First-principles data

Q: What does transition-state theory on CCSD(T)//PBE0-D3(BJ) give for the gas-phase reaction WOCl4 + HF → WOFCl3 + HCl (remark: not checked against measurements; the barrier from the reactants' complex may be much higher)?
A: The log10 of the pseudo-first-order rate constant in s⁻¹ at 100 Pa of co-reactant and 200 °C is -0.4, the log10 of the pseudo-first-order rate constant in s⁻¹ at 100 Pa of co-reactant and 300 °C is 0.2 and the log10 of the pseudo-first-order rate constant in s⁻¹ at 100 Pa of co-reactant and 400 °C is 0.6.

Task: estimate the transition-state theory on CCSD(T)//ωB97M-V result for the gas-phase reaction Se(OiPr)2 + NH3 → Se(NH2)(OiPr) + iPrOH (remark: not checked against measurements; the barrier from the reactants' complex may be much higher).
Answer: log10 of the pseudo-first-order rate constant in s⁻¹ at 100 Pa of co-reactant and 200 °C -13.8, log10 of the pseudo-first-order rate constant in s⁻¹ at 100 Pa of co-reactant and 300 °C -11.0 and log10 of the pseudo-first-order rate constant in s⁻¹ at 100 Pa of co-reactant and 400 °C -9.0

Q: What does transition-state theory on r2SCAN-D4//PBE0-D3(BJ) give for the gas-phase reaction GeBr4 + H2O → GeBr3(OH) + HBr (remark: not checked against measurements; the barrier from the reactants' complex may be much higher)?
A: The log10 of the pseudo-first-order rate constant in s⁻¹ at 100 Pa of co-reactant and 200 °C is -6.4, the log10 of the pseudo-first-order rate constant in s⁻¹ at 100 Pa of co-reactant and 300 °C is -4.8 and the log10 of the pseudo-first-order rate constant in s⁻¹ at 100 Pa of co-reactant and 400 °C is -3.6.

Task: estimate the transition-state theory on PBE0-D3(BJ) result for the gas-phase reaction MoOF3 + SiH4 → Mo(O)HF2 + SiH3F (remark: not checked against measurements).
Answer: log10 of the pseudo-first-order rate constant in s⁻¹ at 100 Pa of co-reactant and 200 °C 0.2, log10 of the pseudo-first-order rate constant in s⁻¹ at 100 Pa of co-reactant and 300 °C 0.5 and log10 of the pseudo-first-order rate constant in s⁻¹ at 100 Pa of co-reactant and 400 °C 0.8

Q: What does transition-state theory on ωB97M-V//PBE0-D3(BJ) give for the gas-phase reaction TiCp2Me2 + NH3 → TiCp2Me(NH2) + CH4 (remark: not checked against measurements; the barrier from the reactants' complex may be much higher)?
A: The log10 of the pseudo-first-order rate constant in s⁻¹ at 100 Pa of co-reactant and 200 °C is -13.9, the log10 of the pseudo-first-order rate constant in s⁻¹ at 100 Pa of co-reactant and 300 °C is -11.2 and the log10 of the pseudo-first-order rate constant in s⁻¹ at 100 Pa of co-reactant and 400 °C is -9.2.

Q: What does transition-state theory on ωB97M(2)//ωB97M-V give for the gas-phase reaction Mo(NMe2)4 + HF → MoF(NMe2)3 + HNMe2 (remark: not checked against measurements; the reactants first form a complex; a lower saddle may have been missed; the barrier from the reactants' complex may be much higher; at the collision or kT/h limit)?
A: The log10 of the pseudo-first-order rate constant in s⁻¹ at 100 Pa of co-reactant and 200 °C is 6.9.

Q: What does transition-state theory on CCSD(T)//PBE0-D3(BJ) give for the gas-phase reaction SiMe3(OEt) + H2O → SiMe3(OH) + EtOH (remark: not checked against measurements; the barrier from the reactants' complex may be much higher)?
A: The log10 of the pseudo-first-order rate constant in s⁻¹ at 100 Pa of co-reactant and 200 °C is -12.3, the log10 of the pseudo-first-order rate constant in s⁻¹ at 100 Pa of co-reactant and 300 °C is -9.8 and the log10 of the pseudo-first-order rate constant in s⁻¹ at 100 Pa of co-reactant and 400 °C is -8.1.

Q: What does transition-state theory on ωB97M(2)//PBE0-D3(BJ) give for the gas-phase reaction Ta(NtBu)(NMe2)3 + NH3 → Ta(NtBu)(NH2)(NMe2)2 + HNMe2 (remark: not checked against measurements; the barrier from the reactants' complex may be much higher)?
A: The log10 of the pseudo-first-order rate constant in s⁻¹ at 100 Pa of co-reactant and 200 °C is -1.2, the log10 of the pseudo-first-order rate constant in s⁻¹ at 100 Pa of co-reactant and 300 °C is -0.6 and the log10 of the pseudo-first-order rate constant in s⁻¹ at 100 Pa of co-reactant and 400 °C is -0.1.

Q: What does transition-state theory on r2SCAN-D4//PBE0-D3(BJ) give for the gas-phase reaction WO2F2 + NH3 → WO2F(NH2) + HF (remark: not checked against measurements; the saddle lies below the separated products; the barrier from the reactants' complex may be much higher)?
A: The log10 of the pseudo-first-order rate constant in s⁻¹ at 100 Pa of co-reactant and 200 °C is -0.9, the log10 of the pseudo-first-order rate constant in s⁻¹ at 100 Pa of co-reactant and 300 °C is -0.2 and the log10 of the pseudo-first-order rate constant in s⁻¹ at 100 Pa of co-reactant and 400 °C is 0.2.

Task: estimate the transition-state theory on PBE0-D3(BJ) result for the gas-phase reaction SiMe2Cl2 + HF → SiMeFCl2 + CH4 (remark: not checked against measurements; the barrier from the reactants' complex may be much higher).
Answer: log10 of the pseudo-first-order rate constant in s⁻¹ at 100 Pa of co-reactant and 200 °C -13.7, log10 of the pseudo-first-order rate constant in s⁻¹ at 100 Pa of co-reactant and 300 °C -10.8 and log10 of the pseudo-first-order rate constant in s⁻¹ at 100 Pa of co-reactant and 400 °C -8.8

Task: estimate the transition-state theory on r2SCAN-D4//PBE0-D3(BJ) result for the gas-phase reaction Zn(OiPr)2 + NH3 → Zn(NH2)(OiPr) + iPrOH (remark: not checked against measurements; the saddle lies below the separated products; the reactants first form a complex; the barrier from the reactants' complex may be much higher).
Answer: log10 of the pseudo-first-order rate constant in s⁻¹ at 100 Pa of co-reactant and 200 °C 2.7, log10 of the pseudo-first-order rate constant in s⁻¹ at 100 Pa of co-reactant and 300 °C 2.6 and log10 of the pseudo-first-order rate constant in s⁻¹ at 100 Pa of co-reactant and 400 °C 2.6

Q: What does transition-state theory on CCSD(T)//PBE0-D3(BJ) give for the gas-phase reaction Sn(NMe2)4 + H2S → Sn(NMe2)3(SH) + HNMe2 (remark: not checked against measurements; the reactants first form a complex; the barrier from the reactants' complex may be much higher)?
A: The log10 of the pseudo-first-order rate constant in s⁻¹ at 100 Pa of co-reactant and 200 °C is 3.3, the log10 of the pseudo-first-order rate constant in s⁻¹ at 100 Pa of co-reactant and 300 °C is 3.3 and the log10 of the pseudo-first-order rate constant in s⁻¹ at 100 Pa of co-reactant and 400 °C is 3.3.

Task: estimate the transition-state theory on r2SCAN-D4//PBE0-D3(BJ) result for the gas-phase reaction W(OMe)6 + NH3 → W(NH2)(OMe)5 + MeOH (remark: not checked against measurements; the barrier from the reactants' complex may be much higher).
Answer: log10 of the pseudo-first-order rate constant in s⁻¹ at 100 Pa of co-reactant and 200 °C -8.4, log10 of the pseudo-first-order rate constant in s⁻¹ at 100 Pa of co-reactant and 300 °C -6.7 and log10 of the pseudo-first-order rate constant in s⁻¹ at 100 Pa of co-reactant and 400 °C -5.4

Task: estimate the transition-state theory on r2SCAN-D4//PBE0-D3(BJ) result for the gas-phase reaction Ag(Me-amd) + H2O → Ag(OH) + HMe-amd (Me-amd: N,N'-dimethylacetamidinato) (remark: not checked against measurements; the saddle lies below the separated products; the reactants first form a complex; the barrier from the reactants' complex may be much higher).
Answer: log10 of the pseudo-first-order rate constant in s⁻¹ at 100 Pa of co-reactant and 200 °C 2.4, log10 of the pseudo-first-order rate constant in s⁻¹ at 100 Pa of co-reactant and 300 °C 3.3 and log10 of the pseudo-first-order rate constant in s⁻¹ at 100 Pa of co-reactant and 400 °C 4.0

Task: estimate the transition-state theory on ωB97M-V//PBE0-D3(BJ) result for the gas-phase reaction SeBr2 + H2O → SeBr(OH) + HBr (remark: not checked against measurements; the barrier from the reactants' complex may be much higher).
Answer: log10 of the pseudo-first-order rate constant in s⁻¹ at 100 Pa of co-reactant and 200 °C -8.3, log10 of the pseudo-first-order rate constant in s⁻¹ at 100 Pa of co-reactant and 300 °C -6.4 and log10 of the pseudo-first-order rate constant in s⁻¹ at 100 Pa of co-reactant and 400 °C -5.1

Task: estimate the transition-state theory on PBE0-D3(BJ) result for the gas-phase reaction PH3 + NH3 → PH2(NH2) + H2 (remark: not checked against measurements; the barrier from the reactants' complex may be much higher).
Answer: log10 of the pseudo-first-order rate constant in s⁻¹ at 100 Pa of co-reactant and 200 °C -23.8, log10 of the pseudo-first-order rate constant in s⁻¹ at 100 Pa of co-reactant and 300 °C -19.1 and log10 of the pseudo-first-order rate constant in s⁻¹ at 100 Pa of co-reactant and 400 °C -15.7